Compound & System & Method & Remark & C_Q(⁷¹Ga) [MHz] & EFG asymmetry parameter η \\
\hline
amorphous Ga-Zn oxide (Ga:Zn = 5:1) & Ga atom (with a share of the trapped electrons; neighbours O at 1.91, 1.92 and 1.98 Å; nearest metal Ga at 2.60 Å; 1.38 Å from the defect) at an O vacancy (charge 0; the missing O was bonded to 3 Ga; nearest metals Ga at 1.4 Å, Ga at 1.6 Å, Ga at 2.0 Å, Ga at 2.8 Å and Zn at 3.1 Å) & HSE06 on r2SCAN geometries & such values missed their lab check; a learned potential made the glass & -17.3 & 0.60 \\
amorphous In-Ga oxide (In:Ga = 1:5) & Ga atom (bonded to 5 O; 3.94 Å from the defect) at an O vacancy holding one H (charge -1; as H on metal; the missing O was bonded to 1 In and 2 Ga; nearest metals Ga at 1.3 Å, Ga at 2.0 Å, In at 2.2 Å, Ga at 3.5 Å and Ga at 3.6 Å) & r²SCAN & such values missed their lab check; a learned potential made the glass; metals trap two of the electrons, and in HSE06 such forms are almost never as stable as charge +1 & 21.1 & 0.77 \\